pseudomorphic Hf on TiN(111), with a full layer of O in the places of the next N by r2SCAN+rVV10 (remark: this method missed its lab check on wetting; an idealized termination) → incremental formation energy per atom of layer 1 vs. unstrained bulk metal (negative values indicate wetting) 0.62 eV, ΔEf (ML 2) per atom vs. unstrained bulk metal -0.14 eV, ΔEf (ML 3) per atom vs. unstrained bulk metal 0.21 eV, difference in surface energy between the 1 ML-covered and clean substrate, film atoms referenced to the bulk metal 1.29 J m⁻², first-layer binding energy per atom with respect to isolated gas-phase atoms (positive if bound) 6.06 eV
pseudomorphic Ir overlayer on V(110) by r2SCAN+rVV10 (remark: this method missed its lab check on wetting; the program warned about an electronic state; the slab's magnetism may be an artefact) → incremental formation energy per atom of layer 1 vs. unstrained bulk metal (negative values indicate wetting) -0.66 eV, difference in surface energy between the 1 ML-covered and clean substrate, film atoms referenced to the bulk metal -1.69 J m⁻², first-layer binding energy per atom with respect to isolated gas-phase atoms (positive if bound) 8.24 eV
pseudomorphic Re overlayer on Mo(110) by RPBE (remark: the same calculation in r2SCAN+rVV10 missed its lab check on wetting) → incremental formation energy per atom of layer 1 vs. unstrained bulk metal (negative values indicate wetting) 0.19 eV, ΔEf (ML 2) per atom vs. unstrained bulk metal 0.19 eV, ΔEf (ML 3) per atom vs. unstrained bulk metal 0.22 eV, difference in surface energy between the 1 ML-covered and clean substrate, film atoms referenced to the bulk metal 0.42 J m⁻², first-layer binding energy per atom with respect to isolated gas-phase atoms (positive if bound) 6.86 eV, E_buried − E_overlayer per film atom, for the first monolayer under the top substrate layer 0.09 eV
pseudomorphic Ta overlayer on Pt(110) by GGA-PBEsol (remark: the same calculation in r2SCAN+rVV10 missed its lab check on wetting) → incremental formation energy per atom of layer 1 vs. unstrained bulk metal (negative values indicate wetting) -0.78 eV, ΔEf (ML 2) per atom vs. unstrained bulk metal 0.32 eV, ΔEf (ML 3) per atom vs. unstrained bulk metal -0.03 eV, difference in surface energy between the 1 ML-covered and clean substrate, film atoms referenced to the bulk metal -1.15 J m⁻², first-layer binding energy per atom with respect to isolated gas-phase atoms (positive if bound) 9.71 eV, E_buried − E_overlayer per film atom, for the first monolayer under the top substrate layer -1.33 eV